First-principles data

## MgGa₂GeSb₄ (I-4, no. 82), (100)-oriented surface
DFT-r2SCAN results
surface energy: 0.5 J/m2

## orthorhombic YFeO3 (Pnma), (100) surface
r2SCAN+U results
surface energy: 1.4 J/m2

## CSe2 (I-42d), (112) surface
r2SCAN+rVV10 results
remark: may be polar
surface energy: 0.3 J/m2

## SnReO₃ (R-3, no. 148), (0001)-oriented surface
r2SCAN+rVV10 results
surface energy: 0.2 J/m2

## MnGe₃O₈ (Immm, no. 71), (001)-oriented surface
DFT-r2SCAN results
surface energy: 1.2 J/m2

## In2O3 (C2/m), (10-1) surface
DFT-r2SCAN results
surface energy: 0.9 J/m2

## RbAg₂Au₃ (Cmmm, no. 65), (110)-oriented surface
DFT-r2SCAN results
surface energy: 0.7 J/m2

## wadeite-type Tl₂TiSi₃O₉, (11-23)-oriented surface
DFT-r2SCAN results
remark: perhaps lowered by a distortion
surface energy: 1.0 J/m2

## Bi₂Ge₂O₇ (Fd-3m, no. 227), (100)-oriented surface
DFT-r2SCAN results
surface energy: 0.6 J/m2

## MgTi(PO₄)₂ (C2/m, no. 12), (001)-oriented surface
DFT-r2SCAN results
surface energy: 0.8 J/m2

## NbC (P63/mmc), (10-11) surface
DFT-r2SCAN results
surface energy: 2.4 J/m2
experiment: NbC (Fm-3m): mean surface energy = 2.35 J/m²

## ω-Zr (P6/mmm), (11-22) surface
r2SCAN+D4 results
surface energy: 1.9 J/m2
experiment: Zr (α (hcp), P63/mmc): mean surface energy = 1.9 J/m²

## BaThTe₃ (Pnma, no. 62), (201)-oriented surface
DFT-r2SCAN results
surface energy: 0.4 J/m2

## Ba₂Mn₃GaAs₄ (C222, no. 21), (130)-oriented surface
DFT-r2SCAN results
surface energy: 0.6 J/m2

## InSn₂TeSe₂ (Imm2, no. 44), (010)-oriented surface
DFT-r2SCAN results
surface energy: 0.1 J/m2

## Ge₃Te₄ (R-3m, no. 166), (10-17)-oriented surface
r2SCAN+rVV10 results
surface energy: 0.3 J/m2

## Ca₂CoMnN₂ (P4₂/mnm, no. 136), (103)-oriented surface
DFT-r2SCAN results
surface energy: 1.3 J/m2

## NaAlTi₇O₁₆ (Pmm2, no. 25), (011)-oriented surface
DFT-r2SCAN results
remark: perhaps lowered by a distortion
surface energy: 0.5 J/m2

## Ag₂MgTe₂ (P4₂/nmc, no. 137), (114)-oriented surface
r2SCAN+rVV10 results
remark: perhaps lowered by a distortion
surface energy: 0.3 J/m2

## ThSeS (F-43m), (110) surface
r2SCAN+rVV10 results
surface energy: 0.7 J/m2

## NaCr(SeO₃)₂ (P3, no. 143), (01-11)-oriented surface
r2SCAN+U results
surface energy: 0.6 J/m2

## Ti₃ON (Imm2, no. 44), (010)-oriented surface
DFT-r2SCAN results
surface energy: 1.6 J/m2

## Ag₂CuAsSe₂S₂ (Pmn2₁, no. 31), (110)-oriented surface
r2SCAN+rVV10 results
remark: perhaps lowered by a distortion
surface energy: 0.3 J/m2

## AlB2-type CaB₂, (11-21)-oriented surface
DFT-r2SCAN results
surface energy: 1.1 J/m2

## Mg4Be16Se17S3 (P-4m2), (100) surface
r2SCAN+rVV10 results
surface energy: 0.7 J/m2

## Co₄Sb₉As₃ (R3, no. 146), (02-21)-oriented surface, nonmagnetic calculation
r2SCAN+rVV10 results
surface energy: 1.1 J/m2

## Ru₂FeSi (Fm-3m, no. 225), (211)-oriented surface
DFT-r2SCAN results
surface energy: 2.8 J/m2

## Mn3Ni2Zn (C2/m), (11-2) surface
DFT-r2SCAN results
surface energy: 1.8 J/m2

## orthorhombic CaVO₃, (021)-oriented surface
DFT-r2SCAN results
remark: perhaps lowered by a distortion
surface energy: 1.1 J/m2

## BaSrSn (Pnma, no. 62), (001)-oriented surface
DFT-r2SCAN results
surface energy: 0.5 J/m2

## ScAlTeO₆ (P312, no. 149), (2-1-12)-oriented surface
DFT-r2SCAN results
surface energy: 1.5 J/m2

## (As2)(S6)2(As4O6)2 (R-3m), (01-12) surface
r2SCAN+rVV10 results
surface energy: 0.1 J/m2